Simulation summary

Compound	Symmetry	Case	Functional	Remark	Result
α-cristobalite SiO2(101) surface with 4.9 single silanol groups per nm²	-	band of the rock of CH3 bonded to Si (mixed with the motion of the slab's own bonds; the 3rd highest in wavenumber of 3 such; one mode per cell) at the reacting site after the step O-H* + SiMe3(NMe2) → O-SiMe3* + HNMe2, simulation cell of 1.6 nm²	r²SCAN+rVV10	not checked against measurements; the product may have lower forms; less sure, as it couples to atoms that were held	absolute IR intensity A per cell (E-field perpendicular to the surface) 4.3 km/mol
baddeleyite-type hafnium(IV) oxide	-	complex of Hf-site Y and Hf-site Zr (Y_{Hf}–Zr_{Hf}), charge 0, spin 1/2, about C1 symmetry, nucleus: O with 2 Hf at 2.14 to 2.16 Å and 1 Y at 2.37 Å, with the most spin	HSE06	-	l = 1 component of the spin population in the atom's PAW sphere 0.637 electrons
α-aluminum(III) oxide	-	Al-site Ir (Ir_{Al}), charge +1, spin 1/2, about C3 symmetry, nucleus: Al with 6 O at 1.83 to 2.01 Å, 2.85 Å from the atom with the most spin, mean of 3 alike	r²SCAN on HSE06 geometries	-	²⁷Al quadrupolar coupling constant -2.56 MHz; Voronoi spin population of the atom 0.001 electrons
gaseous SeH(NHtBu)	-	name: (tert-butylamido)hydridoselenium	r²SCAN-D4//ωB97X-D3(BJ)	not checked against measurements	vertical ionisation energy (VIE) 8.67 eV; adiabatic electron affinity (AEA) with the anion as a loose complex of fragments 0.58 eV; vertical detachment energy of the anion (weakly bound fragments) 2.57 eV
monoclinic zirconium(IV) oxide	P21/c, monoclinic	complex of O-site F and Zr-site Sc (F_{O}–Sc_{Zr}), charge +1, spin 1/2, on the O site with 3 Zr at a mean 2.09 Å, about C1 symmetry, nucleus: F with 2 Zr at 2.18 to 2.29 Å and 1 Sc at 2.19 Å, part of the defect, 2.79 Å from the atom with the most spin	r²SCAN on HSE06 geometries	in a test radical the isotropic part was over 25% off the all-electron value	isotropic part of the fluorine-19 hyperfine coupling 12.8 MHz; anisotropic ¹⁹F hyperfine constant b (A∥ = a + 2b) 15.6 MHz
Br-substituted bixbyite Y2O3(111) (initially bare, 0.5 O nm⁻² replaced, 2 Br for each)	-	reaction O(surface) + 2 HBr(g) → 2 Br(surface) + H2O(g), cell area 1.94 nm²	r²SCAN+rVV10	not checked against measurements	coverage-averaged reaction energy, 0 → this coverage -4.06 eV
reaction SiH2I2* → SiHI2* + H* on Si-terminated CoSi2(111) precovered with 2.7 Me-amd per nm²	-	1.49 nm² cell, Me-amd: N,N'-dimethylacetamidinate	harmonic transition-state theory on r²SCAN+rVV10//rev-vdW-DF2	the same calculation in rev-vdW-DF2 missed its lab check on clean surfaces' barriers; the layer rearranges into a lower form than its reference; the layer rearranges into a higher form than its reference, and a lower one may exist; the layer has a lower arrangement that the search missed; the barrier may be too low, as DFT didn't follow the whole path	log10 of the site-normalized backward rate constant in s⁻¹ at unit coverages, 300 °C 2.5
O interstitial near the m-HfO2(001)/a-SiO2 interface	-	6.3 Å into the monoclinic HfO2 from interface 1, bonded to 3 Hf + 1 O at charge +2, bonded to 3 Hf at charge -2	HSE06	one site in one model	net spin polarization N↑ − N↓ in charge state +2 0.00 Bohr magnetons; nearest-neighbour distance of the O atom (O–O), q = +2 1.448 Å; atomic charge of O in the intrinsic atomic orbital basis, charge state +2 -0.38 e
amorphous GaZnO_x (Ga/Zn = 5/1)	-	Ga atom (bonded to 4 O; to 5 O without the defect; 2.44 Å from the defect) at an O vacancy (charge +2; the missing O was bonded to 2 Ga and 1 Zn; nearest metals Zn at 2.2 Å, Ga at 2.4 Å, Ga at 2.9 Å, Zn at 3.3 Å and Ga at 3.3 Å)	HSE06 on r²SCAN geometries	such values missed their lab check; a learned potential made the glass; includes a lasting rearrangement of the glass	⁷¹Ga quadrupole coupling C_Q (eQV_zz/h) 16.8 MHz
an In vacancy near the interface of Al2O3 on As-terminated In0.5Ga0.5As(001)	-	8.4 Å into the In0.5Ga0.5As from interface 2, the lower As-terminated (001) face of In0.5Ga0.5As against Al2O3, at a site bonded to 4 As, Fermi level at the VBM of In0.5Ga0.5As, against tetragonal In	r²SCAN	one site in one model; the defect moves or rebonds away from this site; not checked against measurements	formation energy of the defect with charge q = +3 3.42 eV; formation energy of the defect with charge q = +2 3.48 eV; formation energy of the defect with charge q = 0 3.55 eV
HCO on CO/Mo(110) at a precoverage of 7.1 CO/nm²	-	A = 1.12 nm²	rev-vdW-DF2	the layer rearranges into a higher form than its reference, and a lower one may exist	shortest C–Mo bond length between adsorbate and surface 2.16 Å; shortest O–Mo bond length between adsorbate and surface 2.10 Å; intra-adsorbate C–H bond length 1.10 Å; intra-adsorbate C–O bond length 1.40 Å
surface-bound CH3 on aluminum-terminated Ni2Al3(10-11)	-	-	optB88-vdW//rev-vdW-DF2	the same calculation in rev-vdW-DF2 missed its lab check	E_ads (negative if bound) -2.64 eV; formation energy relative to CH4(g) and H2(g) -0.23 eV
β-Si3N4	P63/m	Si on N's site next to Si on N's site, in its lowest form at each charge	HSE06	not checked against measurements	relaxation volume of the defect with charge -2, electron chemical potential at the VBM 22.0 Å^3; relaxation volume in charge state -2 with the Fermi level at the conduction band minimum 17.6 Å^3; gradient of formation energy against tensile biaxial strain, (001) plane, charge -2, p-type limit (E_F at VBM) -477 meV/%; strain derivative of the defect formation energy for uniaxial stress along [100] (tensile strain positive), charge state -2, E_F at the VBM, minimum over defect orientations -383 meV/%; max ∂E_form/∂ε for [100] uniaxial stress, tension positive, maximum taken over orientations, charge state q = -2, ε_F = VBM 173 meV/%
Cu(CH3C(CH2)CH3) adsorbed on Al/Cu-terminated θ-CuAl2(101)	-	-	rev-vdW-DF2	-	shortest Cu–Al bond length between adsorbate and surface 2.49 Å; minimum Cu(ads)-Cu(surf) bond distance 2.59 Å; intra-adsorbate Cu–C bond length 2.22 Å; d_max(C-C) within the adsorbate 1.50 Å
AlSc	Pm-3m, cubic	Al-site Ca (Ca_{Al}), chemical-potential range limited by precipitation of the pure elements or by vacancies forming spontaneously, without other compounds as competing phases	PBEsol on r²SCAN geometries	not checked against measurements	heat of solution of bulk calcium at the Sc-rich limit 1.22 eV; heat of solution of bulk calcium at the Al-rich limit 2.15 eV
NiSi (nickel monosilicide)	Pnma, orthorhombic	Ni-site Cd (Cd_{Ni}), chemical-potential range limited by precipitation of the pure elements or by vacancies forming spontaneously, without other compounds as competing phases	optB86b-vdW on r²SCAN geometries	not checked against measurements	heat of solution of bulk cadmium at the Ni-rich limit 3.44 eV; heat of solution of bulk cadmium at the Si-rich limit 2.46 eV
wurtzite aluminium nitride	P63mc, hexagonal	Al-site W (W_{Al}), spin-polarized, total moment 4 μB at charge state -1 and 5 μB at charge state -2	DD-r²SCAN	-	configuration coordinate displacement ΔQ for the -1/-2 transition 4.92 amu^½ Å; max. atomic displacement, -1/-2 0.32 Å